cubic calcium fluoride, Zr_Ca center by r2SCAN with HSE06 band edges (remark: such peaks were too low in GaN) => luminescence band maximum for radiative capture of a hole by the defect with charge +1 4.62 eV
nickel monoaluminide (Pm-3m), Ag in solid solution, chemical-potential range limited by precipitation of the pure elements or by vacancies forming spontaneously, without other compounds as competing phases by r2SCAN (remark: this method missed its lab check; this route is in doubt) => Ni-rich equilibrium activation enthalpy of diffusion via V_Ni, with its most stable site as the zero of energy 4.99 eV, equilibrium activation energy Q for diffusion via Ni vacancies in the Al-rich limit, measured from its lowest-energy site 2.71 eV
low-density a-InGaZnO4 (ρ = 5.53 g/cm³), Zn atom (bonded to 5 O at 1.93 to 2.26 Å), non-defective cell, melt-quench realization 5 by r2SCAN (remark: such values missed their lab check; a learned potential made the glass) => nuclear quadrupole coupling constant C_Q of ⁶⁷Zn 24.9 MHz, EFG asymmetry parameter η 0.68
gas-phase ion-pair dissociation e⁻ + RuF3(NH2) → RuF2(NH2)⁺ + F⁻ + e⁻ by CCSD(T)//ωB97X-D3(BJ) (remark: not checked against measurements; a ground state's spin is unsure; spin-contaminated) => thermochemical threshold Eth(0 K) 9.02 eV
CH2F2 on mono-H-terminated Si(100)-(2×1), both dimer atoms carrying one H each, molecular adsorption, coverage 0.85 nm⁻² by r2SCAN+rVV10 (remark: not checked against measurements) => E_slab+ads − E_slab − E_ads,free -0.22 eV
the gas-phase ion-pair formation e⁻ + RhFCl → RhF⁺ + Cl⁻ + e⁻ by PBE0-D3(BJ)//ωB97X-D3(BJ) (remark: not checked against measurements) => thermochemical threshold Eth(0 K) 9.16 eV
O2_ad → 2 O_ad on Ru(10-15) with a preadsorbed O layer of 8.9 atoms nm⁻², slab cell with a surface area of 1.35 nm² by optB88-vdW//rev-vdW-DF2 (remark: the same calculation in rev-vdW-DF2 missed its lab check on clean surfaces' barriers; the layer rearranges into a higher form than its reference, and a lower one may exist; the search may have missed a lower arrangement of the layer) => activation energy from the adsorbed reactant 0.36 eV, reverse barrier height, Eb,rev, from products at infinite separation on the surface 2.33 eV, change in apparent activation energy relative to the clean surface, both measured from the gas phase 1.50 eV
gas-phase reaction Mo(OMe)6 → MoH(OMe)5 + HCHO by r2SCAN-D4//PBE0-D3(BJ) (remark: not checked against measurements) => enthalpy change of the reaction at 298 K 190.4 kJ/mol
CH2F2 adsorbed on the Rh(111) surface by detailed balance with unit sticking on rev-vdW-DF2 (remark: this method missed its lab check on binding energies) => log10 of the desorption rate constant in s⁻¹ at 200 °C 12.9, log10 of the desorption rate constant in s⁻¹ at 300 °C 13.1, log10 of the desorption rate constant in s⁻¹ at 400 °C 13.2
diamond-cubic germanium, Ga_Ge–V_Ge, N↑ − N↓ equivalent to 1 μB at q = -2 and 0 μB at q = -3 by DD-r2SCAN + one-dimensional multiphonon theory with HSE06 coupling (remark: depends on the cell's size; other routes probably dominate; such values missed their lab check badly, and real capture can be far faster) => direct multiphonon electron capture cross-section at 300 K, charge state -2 5.7e-17 cm²
gas-phase reaction Li(OiPr) → LiH + Me2CO by ωB97M(2)//ωB97M-V (remark: not checked against measurements; the saddle lies below the separated products) => ΔH‡_298K for a single step 118.8 kJ/mol
amorphous phase of In-Ga-Zn-O with 1:3:6 cation stoichiometry, O atom (bonded to 1 In and 3 Zn; to 1 In and 2 Zn without the defect; 3.38 Å from the defect) at interstitial H (charge +1; as a hydroxyl; nearest metals Zn at 2.5 Å, Zn at 2.7 Å, In at 2.7 Å, Zn at 2.7 Å and Ga at 2.8 Å) by r2SCAN (remark: not checked against measurements; a learned potential made the glass; includes a lasting rearrangement of the glass; without the cell's charged background, about 0.2 eV higher per unit of positive charge; with the core hole its sign may differ) => initial-state chemical shift of the O 1s binding energy from its mean in the defect-free film 0.24 eV, initial-state O 1s core-level binding energy shift relative to the same atom in the defect-free structure 0.91 eV
the reaction SiH3OC(CH3)(CHC(CH3)(O))* → SiH2OC(CH3)(CHC(CH3)(O))* + H* on Co(0001) by r2SCAN+rVV10//rev-vdW-DF2 (remark: not checked against measurements; a lower, chelated state may have been missed) => surface reaction energy ΔE, each adsorbate in its own cell -2.37 eV
two-atom system of uncharged Y and Xe in free space, lowest state identified, spin-unrestricted SCF by scalar-relativistic r2SCAN => S² expectation value at an internuclear distance of 3.75 Å 1.22
amorphous phase of In-Ga-Zn-O with 2:1:1 cation stoichiometry, Zn atom (bonded to 4 O; 2.34 Å from the defect) at interstitial H (charge +1; as a hydroxyl; nearest metals Zn at 2.3 Å, In at 2.6 Å, In at 2.7 Å, In at 2.9 Å and In at 2.9 Å) by HSE06 on r2SCAN geometries (remark: such values missed their lab check; a learned potential made the glass) => nuclear quadrupole coupling constant C_Q of ⁶⁷Zn -18.0 MHz
sinoite (disilicon dinitride oxide), C_N center, charge state +1 by r2SCAN => average partial charge from Bader analysis of 3 silicon atoms 1.8 Å away from the defect center 3.08 e, QTAIM charge of a single O atom 2.7 Å away from the defect centre -1.61 e, average Bader charge of 2 N atoms 2.8 Å from the defect center (lower-valued of 2 types at that distance) -2.30 e, 2-atom average QTAIM charge for the higher-valued of 2 kinds of N site 2.8 Å from the defect centre -2.23 e, average partial charge from Bader analysis of 2 oxygen atoms 2.8 Å away from the defect center -1.62 e, average partial charge from Bader analysis of 2 nitrogen atoms 2.9 Å away from the defect center -2.27 e
[Cd(NO3)2(H2O)4]⁰(aq), pentagonal bipyramidal, singlet, ligand bound by 3 O; ligand, in any protonation state: nitrate by B3LYP-D4/C-PCM with 12 explicit outer waters => average Cd–O(ligand) bond length 2.578 Å, average Cd–OH₂ bond length 2.302 Å, number of solute–H···OH₂ hydrogen bonds to the outer waters 7, nHB accepted from outer-shell waters 6
ruthenium aluminide (Pm-3m), freestanding [100]-oriented nanowire, 0.95 nm in diameter,, Al8Ru8 per period, 16 atoms in total by r2SCAN => N_broken/N_bulk for bonds no longer than 3.1 Å in the ideal cut 27 %, fraction of undercoordinated atoms in the ideal bulk-cut structure 75 %
amorphous phase of In-Ga-Zn-O with 1:4:1 cation stoichiometry, O atom (bonded to 2 Ga and 1 Zn; 3.27 Å from the defect) at interstitial H (charge -1; as a hydroxyl; nearest metals Ga at 2.4 Å, Ga at 2.4 Å, Ga at 2.5 Å, In at 2.7 Å and In at 2.9 Å) by HSE06 on r2SCAN geometries (remark: such values missed their lab check; a learned potential made the glass; metals trap two of the electrons, and in HSE06 such forms are almost never as stable as charge +1; includes a lasting rearrangement of the glass) => ¹⁷O quadrupolar coupling constant C_Q 5.29 MHz
perovskite cell of 8 SrTiO3 units with co-substitution of 4 Sr by Y and 4 Ti by Al, single SQS, zero stress, space group P1 by HSE06 on r2SCAN+rVV10 geometries (remark: not checked against measurements) => calculated band gap 4.16 eV
indium zinc oxide (amorphous, 1 In per 5 Zn), O atom (bonded to 1 In and 3 Zn; 2.81 Å from the defect) (the lower in shift of 2 such) at an O vacancy holding one H (charge -1; as H on metal; the missing O was bonded to 1 In and 3 Zn; nearest metals Zn at 1.8 Å, Zn at 2.2 Å, In at 2.3 Å, Zn at 2.5 Å and Zn at 3.1 Å) by r2SCAN (remark: not checked against measurements; a learned potential made the glass; it may ionize in a larger cell; metals trap two of the electrons, and in HSE06 such forms are almost never as stable as charge +1; without the cell's charged background, about 0.2 eV higher per unit of positive charge; with the core hole its sign may differ) => initial-state chemical shift of the O 1s binding energy from its mean in the defect-free film -0.06 eV, initial-state O 1s core-level binding energy shift relative to the same atom in the defect-free structure -0.14 eV
SiH3Cl* → SiH3* + Cl* on Co/Si-terminated CoSi2(110) by optB88-vdW//rev-vdW-DF2 (remark: not checked against measurements) => surface reaction energy ΔE, each adsorbate in its own cell -0.81 eV
a-HfO2 with an OH site density of 6.7 sites/nm², reaction benzaldehyde → benzaldehyde* (bound by its C and its O), in-plane cell area 1.19 nm² by HSE06-D3(BJ)//r2SCAN+rVV10 (remark: r2SCAN+rVV10 missed its lab check on barriers; one patch of a glass that a learned potential made) => barrier height measured from the adsorbed state 0.59 eV, ETS relative to the separated reactants -0.87 eV
Si-terminated fluorite NiSi2(111) under a thin melt-quenched Ta layer, 26 added atoms per nm², averaged over 2 structures, slab cut so its surface layer lies 0.78 Å above the subsurface (Ni) layer, lateral cell area 151 Å² by r2SCAN + Boltzmann transport (remark: this method missed its lab check on pure metals; a learned potential made the layer; so thin a layer can crystallize, which makes the result depend on the cell) => 1 − p, with p the Fuchs specularity parameter (0 for specular reflection) 0.764, thickness-normalised excess resistivity Δρ·d for one surface of a thick film 23.17 μΩ cm nm
TiN(001)/a-Al2O3/TiN(001) MIM structure with 5.2 added oxygen atoms per nm², Al atom (bonded to 5 O at 1.78 to 2.09 Å; 2.1 Å from the defect's centre; 3.8 Å into the amorphous Al2O3 from the electrode's outer plane) at interstitial H (2.5 Å into the amorphous Al2O3 from the electrode's outer plane) in a stack by r2SCAN ΔSCF (remark: atoms' shifts narrowly missed their lab check; one small model of the interface; the stack has a lower, rebuilt form; the frozen core made Al's shifts 12% off in test molecules) => ΔEB(Al 2p) relative to the same atom in the defect-free system 0.82 eV
hydroxylated (101) surface of α-cristobalite SiO2, 4.9 OH nm⁻², all single silanols, reaction O-GaMe2* + H2O → O-GaMe(OH)* + CH4 (co-reactant's ligand exchange; following O-H* + GaMe3 → O-GaMe2* + CH4; the grafted Ga is bonded to one O and one OH of the surface), in-plane supercell area 1.63 nm² by RPBE//r2SCAN+rVV10 (remark: r2SCAN+rVV10 missed its lab check on barriers) => ΔE‡ (from the adsorbed state) 1.30 eV, ETS relative to separated reactants 0.67 eV, ΔE‡_rev (adsorbed products) 1.29 eV
amorphous phase of In-Ga-Zn-O with 5:1:6 cation stoichiometry, O atom (bonded to 2 In and 1 Ga; to 3 In and 1 Ga without the defect; 3.36 Å from the defect) at an O vacancy (charge +2; the missing O was bonded to 2 In and 2 Zn; nearest metals In at 2.2 Å, Zn at 2.2 Å, Zn at 2.2 Å, In at 2.3 Å and Zn at 3.6 Å) by r2SCAN (remark: not checked against measurements; a learned potential made the glass; includes a lasting rearrangement of the glass; without the cell's charged background, about 0.2 eV higher per unit of positive charge; with the core hole its sign may differ) => initial-state chemical shift of the O 1s binding energy from its mean in the defect-free film 0.07 eV, initial-state O 1s core-level binding energy shift relative to the same atom in the defect-free structure -0.37 eV
the aqueous conversion of [Co(C2H7NO)2(H2O)2]²⁺ (octahedral, quartet, ligand bound by 2 alcohol OH and 2 amine N, protonated at coordinated alcohol O ×2) to [Co(C2H7NO)2(H2O)4]²⁺ (octahedral, quartet, ligand bound by 2 amine N, protonated at alcohol O ×2), balanced by liquid water; ligand, in any protonation state: ethanolamine by PBE0-D3(BJ)/SMD//B3LYP-D4 with no outer waters (remark: not checked against measurements) => standard Gibbs energy change (ΔG°, 25 °C) 40.9 kJ/mol
gas-phase ion-pair dissociation e⁻ + GeH2Br2 → GeH2Br⁺ + Br⁻ + e⁻ by PBE0-D3(BJ)//ωB97X-D3(BJ) (remark: not checked against measurements) => thermochemical threshold Eth(0 K) 8.05 eV
parallel bilayer of CdI2-type PbCl2 on InSe sliding from AbbA BcA to AbbA CaB stacking, registry given bottom first, anions in caps, strained to a shared lattice constant a by LDA (remark: not checked against measurements) => peak interlayer shear stress (out of AbbA CaB stacking) 392 MPa
Hf0.5Zr0.5O2 in the tetragonal P42/nmc structure with Cr replacing 6.25% of the cations, charge-balanced by vacancies on 1.56% of the O sites, fully relaxed, single Hf15Zr15Cr2O63 SQS by r2SCAN (remark: the same calculation in r2SCAN+rVV10 missed its lab check; the tetragonal cell is distorted, and is tetragonal only on average) => εr^S (static, mean) 36.2, smallest principal component of the clamped static dielectric tensor 19.6, intermediate principal component of the static permittivity tensor (clamped) 38.9, largest principal static εr at constant strain 50.0
adsorbed RhF3 on the Si-terminated (011) surface of MnP-type RhSi (axis convention b < a < c) by optB88-vdW//rev-vdW-DF2 (remark: the same calculation in rev-vdW-DF2 missed its lab check) => chemisorption or physisorption energy (negative if bound) -5.22 eV, E_form (ref. Rh(s), HF(g), H2(g)) -0.66 eV